Simulation summary

crystal; space group; system; method; remark; substitution energy [eV]
ordered W0.5Mo0.5Se2; #187; tantalum-for-tungsten substitution (Ta_W), 1 in 4; r2SCAN+D3(BJ); -; -0.8
Sc5AlN6; C2/m; Se substituting for N (next to 6 Sc), 1 in 12; DFT (PBE); -; 3.3
AlGa5As6; #156; titanium-for-gallium substitution (Ti_Ga) (site 1 of 5), 1 in 15; DFT (PBE); doubtful; 0.5
A15 trichromium silicide; -; gallium-for-silicon substitution (Ga_Si), 1 in 8; optB86b-vdW; doubtful: it includes the strain energy of another functional's geometry; 1.1